Computed values

* AlBP2 (R3m): PET-MAD-S 1.6 (machine-learned potential) bulk modulus 106 GPa
* LiTiPtGa (F-43m): DFT-PBEsol bulk modulus 150 GPa
* La3NiO (Pm-3m): MACE-MPA-0 (machine-learned potential) bulk modulus 70 GPa
* Mg3Cu4Sn (I4/mmm): PET-OMat-S (machine-learned potential) bulk modulus 74 GPa
* Fe3Co3Ni (I4mm): EAM (force field) bulk modulus 146 GPa
* AuCu3-type YSn3 (Pm-3m): DFT-r2SCAN bulk modulus 63 GPa
* UZr2O6 (C2/m): MACE-MPA-0 (machine-learned potential) bulk modulus 123 GPa
* SrB2S4 (Cccm): DFT-PBEsol bulk modulus 48 GPa
* Gd2Fe2O3Se2 (I4/mmm): MACE-MPA-0 (machine-learned potential) bulk modulus 84 GPa
* GaSb (Pa-3): optPBE-vdW bulk modulus 41 GPa [experiment: GaSb (F-43m): bulk modulus 56.5 GPa]
* HgZnSe2 (Cm), Cm configuration, 54% heteroatomic pairs: PET-OMAD-S (machine-learned potential) bulk modulus 55 GPa
* ZrCdAl2 (P4/mmm), at the lattice parameters of ZrGaAl2: DFT-HSE06 bulk modulus 142 GPa
* Ru7Rh2Ni (P3m1): MACE-MPA-0 (machine-learned potential) bulk modulus 310 GPa
* Sr2Au6Pb (Fm-3m): PET-MAD-S 1.6 (machine-learned potential) bulk modulus 61 GPa
* Nb6Mo5Ni (Immm): DFT-PBEsol bulk modulus 225 GPa
* U2Hf (P6/mmm): PET-OMat-S (machine-learned potential) bulk modulus 97 GPa
* MnInAsSe (R3m): DFT-r2SCAN (remark: not the ground state) bulk modulus 55 GPa
* LiErNiSn (F-43m): PET-OMat-S (machine-learned potential) bulk modulus 84 GPa
* Ba5AuZn4 (P4/mmm): DFT-HSE06 bulk modulus 22 GPa
* Ta2CrGe3C6 (P3m1), at the lattice parameters of Ta2TiGe3C6: DFT-PBEsol bulk modulus 161 GPa
* Co7In (Fm-3m): MACE-MPA-0 (machine-learned potential) bulk modulus 181 GPa
* Sc2Ir2Al (Immm): PET-OMat-S (machine-learned potential) bulk modulus 139 GPa
* UAsS (P4/nmm): DFT-r2SCAN (remark: doubtful) bulk modulus 88 GPa [experiment: bulk modulus 105 GPa]
* NaBaHgBi (F-43m): DFT-PBEsol bulk modulus 28 GPa
* SrHOBr (P6_3mc): optB88-vdW bulk modulus 38 GPa
* Ni5AuIn2 (I4/mmm): DFT-PBEsol bulk modulus 173 GPa
* CsRbAgBi (Ama2): DFT-r2SCAN bulk modulus 14 GPa
* CaSe2 (C2/c): optB88-vdW bulk modulus 46 GPa
* WFeIr6 (P4/mmm): DFT-PBEsol bulk modulus 350 GPa
* Ta2Mo5 (C2/m), at the lattice parameters of V2Mo5: MACE-MPA-0 (machine-learned potential) bulk modulus 473 GPa
* Pd6AgAl2 (Fmmm): MACE-MPA-0 (machine-learned potential) bulk modulus 143 GPa
* Hg3S2Se (R3m): Stillinger-Weber (force field) bulk modulus 62 GPa